We ran rev-vdW-DF2 on SiOCH(CH2N(CH3)2)(CH3) adsorbed on Si-terminated NiSi2(111) (remark: this method missed its lab check) and found that its formation energy (against CH4(g), NH3(g), H2O(g), SiH4(g) and H2(g)) is 3.09 eV. We ran TASK on O vacancy with added H near the amorphous HfO₂/amorphous InGaZn₄O₇ interface (distance from interface 1 into the amorphous InGaZn₄O₇: 1.8 Å) (remark: one site in one model; shallow levels aren't counted; the passivant doesn't stay bonded at the defect; includes a wider rearrangement of the stack) and found that its stable charge with the Fermi level at the VBM of amorphous InGaZn4O7 is 3 e and its stable charge with the Fermi level at the CBM of amorphous InGaZn4O7 is 1 e. When the reaction O-[C3H9Si]* + Ru(EtCp)2 → O-Ru(EtCp)* + [C3H9Si]EtCp (Ru(EtCp)2 = bis(ethylcyclopentadienyl)ruthenium) at a full inhibitor layer of (dimethylamino)trimethylsilane (bound by SiMe3(NMe2) + H* → SiC3H9* + C2H7N; 3.4 per nm²) on amorphous TiO2 with 4.1 OH per nm² (1.46 nm² cell, gas at 10 Pa) is calculated with transition-state theory on rev-vdW-DF2//r2SCAN+rVV10 (remark: not checked against measurements; a higher saddle may lie on the way; one patch of a glass that a learned potential made; with estimated vibrations), the log10 of the net rate per site in s⁻¹, ignoring competing reactions (150 °C) is -43.5, the log10 of the net rate per site in s⁻¹, ignoring competing reactions (250 °C) is -35.5 and the log10 of the net rate per site in s⁻¹, ignoring competing reactions (350 °C) is -30.0. When the reaction O-H* + AlMe2(OiPr) → O-AlMe2* + iPrOH (AlMe2(OiPr) = isopropoxodimethylaluminium) on amorphous Al2O3 with 7.2 OH per nm² (1.11 nm² cell, gas at 10 Pa) is calculated with transition-state theory on ωB97M-V//r2SCAN+rVV10 (remark: r2SCAN+rVV10 missed its lab check on sticking probabilities; an unconfirmed saddle; includes a surface proton's move; one patch of a glass that a learned potential made; the slab has a lower form; with estimated vibrations), the log10 of the net rate per site in s⁻¹, ignoring competing reactions (150 °C) is 4.4, the log10 of the net rate per site in s⁻¹, ignoring competing reactions (250 °C) is 4.3, the log10 of the net rate per site in s⁻¹, ignoring competing reactions (350 °C) is 4.3 and the log10 of the net rate per site in s⁻¹, ignoring competing reactions (450 °C) is 4.3. We ran r2SCAN+rVV10 on the reaction [C2H5O]* + MoOCl4 → Cl* + [C2H5O]MoOCl3 at a full inhibitor layer of ethanol (bound by EtOH → C2H5O* + ½ H2; 6.7 per nm²), less one molecule per cell, on bare TiN(100) (1.78 nm² cell) (remark: not checked against measurements) and found that its reaction energy (from the separated reactants to the separated products) is -0.19 eV. When the dissociative (e,2e) ionization of gas-phase WCl₂(OH) to OH⁺ and neutral WCl₂ is calculated with CCSD(T)//ωB97X-D3(BJ) (remark: not checked against measurements; a ground state's spin is unsure), the thermochemical threshold energy at 0 K is 17.74 eV. We ran harmonic transition-state theory on optB88-vdW//rev-vdW-DF2 on the elementary step N₂H₄* + iPr-amd* → NH₂NH* + HiPr-amd* over Cu(111) (HiPr-amd: N,N'-diisopropylacetamidine, iPr-amd: N,N'-diisopropylacetamidinate) (remark: the same calculation in rev-vdW-DF2 missed its lab check on barriers) and found that its log10 of the forward rate constant in s⁻¹ (200 °C, per site at unit coverages) is 6.3, its log10 of the forward rate constant in s⁻¹ (300 °C, per site at unit coverages) is 7.2, its log10 of the forward rate constant in s⁻¹ (400 °C, per site at unit coverages) is 7.7 and its log10 of the backward rate constant in s⁻¹ (300 °C, per site at unit coverages) is 7.4. We ran transition-state theory on ωB97M-V//r2SCAN+rVV10 with a CCSD(T) cluster correction on the reaction O-H* + (O)2Si(SiCl3)Cl* → (O)3Si(SiCl3)* + HCl (later ligand exchange; following O-H* + Si2Cl6 → O-Si(SiCl3)Cl2* + HCl and then O-H* + O-Si(SiCl3)Cl2* → (O)2Si(SiCl3)Cl* + HCl; the grafted Si is bonded to two O of the surface; SiCl3 = trichlorosilyl) on amorphous SiO₂ surface bearing 4.1 OH groups per nm² (1.45 nm² slab cell) (remark: r2SCAN+rVV10 missed its lab check on barriers; may be largely strain; one patch of a glass that a learned potential made) and found that its log10 of the rate constant of crossing the barrier in s⁻¹ (100 °C) is -26.2, its log10 of the rate constant of crossing the barrier in s⁻¹ (200 °C) is -18.1, its log10 of the rate constant of crossing the barrier in s⁻¹ (300 °C) is -12.8 and its log10 of the rate constant of crossing the barrier in s⁻¹ (400 °C) is -9.1. When incorporated water (one molecule, as H2O or two hydroxyls) in amorphous In-Ga-Zn-O with [In]:[Ga]:[Zn] = 1:1:2 (at a site beside a void where it rests at charge 0 as two hydroxyls, with O bonded to Zn at 1.92 Å, Zn at 2.08 Å, In at 2.35 Å, and O bonded to Ga at 1.83 Å, Zn at 1.97 Å, Fermi level at the conduction band minimum, against water vapour) is calculated with HISS (remark: a learned potential made the glass; not checked against measurements, and a related check on crystals missed; without dispersion; one site in one model), the formation energy (charge 0) is -1.60 eV. We ran RPBE//rev-vdW-DF2 on an adlayer of atomic H on Mo(110) (1.12 nm² cell) and found that its mean formation energy per adsorbate (0.9 per nm², against H2(g)) is -0.58 eV, its mean formation energy per adsorbate (2.7 per nm², against H2(g)) is -0.60 eV, its mean formation energy per adsorbate (5.3 per nm², against H2(g)) is -0.59 eV, its mean formation energy per adsorbate (8.0 per nm², against H2(g)) is -0.61 eV, its mean formation energy per adsorbate (10.7 per nm², against H2(g)) is -0.60 eV and its mean formation energy per adsorbate (14.3 per nm², against H2(g)) is -0.59 eV. We ran harmonic transition-state theory on optB88-vdW//rev-vdW-DF2 on the reaction Ru(dmpd)* → Ru(CH3C(CH2)CC(CH2)CH3)* + H* on Ru(10-11) (dmpd: 2,4-dimethylpentadienyl) (remark: the same calculation in rev-vdW-DF2 missed its lab check on barriers) and found that its log10 of the forward rate constant in s⁻¹ (200 °C) is 5.2, its log10 of the forward rate constant in s⁻¹ (300 °C) is 6.7, its log10 of the forward rate constant in s⁻¹ (400 °C) is 7.7 and its log10 of the backward rate constant in s⁻¹ (300 °C, per site at unit coverages) is 5.0. When a 3-atom Ir cluster on Si(100)-(2×1):Cl with one Cl on each dimer atom (putative global minimum, including any reaction with the surface) is calculated with PBEsol (remark: the same calculation in r2SCAN+rVV10 missed its lab check; an atom lies within the surface; may include a change of the surface itself; includes the cost of raising sunken adatoms to the surface; it reacts with the surface, and a lower structure may well be missing), the binding energy per atom against isolated adatoms (positive if bound) is 0.24 eV.